According to DFT-PBE, SrAlGe (P-6m2) has a ΔH_f of -0.47 eV atom⁻¹.
At the DFT-r2SCAN level, CaPdF4 (I4/mcm) shows a ΔH_f of -2.82 eV atom⁻¹.
At the DFT-r2SCAN level, SrLu11Ir12 (Cmmm) shows a ΔH_f of -0.91 eV atom⁻¹.
At the DFT-r2SCAN level, InTaN2 (P-6m2) shows a ΔH_f of -0.53 eV atom⁻¹.
At the r2SCAN+rVV10 level, LiClO2 (lithium chlorite) (P4_2/ncm) shows a ΔH_f of -0.85 eV atom⁻¹.
At the r2SCAN+D4 level, LiYZrTe4 (P3m1) shows a ΔH_f of -1.26 eV atom⁻¹.
At the r2SCAN+rVV10 level, Ga2UO6 (Cm) shows a ΔH_f of -2.53 eV atom⁻¹.
According to DFT-r2SCAN, cubic antiperovskite lithium oxybromide has a ΔH_f of -1.85 eV atom⁻¹.
According to DFT-r2SCAN, IrGaSn (P4/nmm) has a ΔH_f of -0.29 eV atom⁻¹.
According to DFT-r2SCAN, LiRu2Ge2 (Amm2) has a ΔH_f of -0.14 eV atom⁻¹.
At the DFT-r2SCAN level, CePd2Ga3 (P6/mmm) shows a ΔH_f of -0.78 eV atom⁻¹.
At the DFT-r2SCAN level, Rb3W2Mo4As6 (I4/mmm) shows a ΔH_f of -0.33 eV atom⁻¹.
At the DFT-r2SCAN level, MgPtIn (P-62m) shows a ΔH_f of -0.66 eV atom⁻¹.
According to DFT-r2SCAN, BiCd2O2(PO4) (Pnma) has a ΔH_f of -1.80 eV atom⁻¹.
At the DFT-r2SCAN level, SmY2Pd2 (R-3) shows a ΔH_f of -0.71 eV atom⁻¹.
At the DFT-PBE level, Ti4N5 (C2/m) shows a ΔH_f of -1.49 eV atom⁻¹.